First-principles data

We ran r2SCAN meta-GGA on Ta3W2B5 (C2/c) and found that its B0 is 323 GPa. We ran r2SCAN meta-GGA on Y2PaRu2 (C2/c) and found that its resistivity ρ at 300 K is 330.3 uOhm cm. When BiAsO3 (Pna21) is calculated with r²SCAN+D4, the magnetic moment is 0.00 μB per atom. We ran r2SCAN meta-GGA on a (100)-oriented surface of ScHf2TaO8 (Immm) and found that its specific surface energy is 1.06 J/m^2. We ran r2SCAN meta-GGA on the (111) surface of orthorhombic PtSi (Pnma) and found that its vacuum work function is 5.14 eV. When PtSi (Pnma) is measured, the work function is 5.4 eV (300 K). When the (331) surface of AgS (F-43m) is calculated with r2SCAN meta-GGA (remark: perhaps lowered by a distortion), the specific surface energy is 0.13 J/m^2. When ScTi3C3 (Pm-3m) is calculated with r2SCAN meta-GGA, the shear modulus is 134 GPa and the Young modulus is 328 GPa. When TiSn3O8 (Cmmm) is calculated with r2SCAN meta-GGA, the static dielectric constant ε0 is 19.6.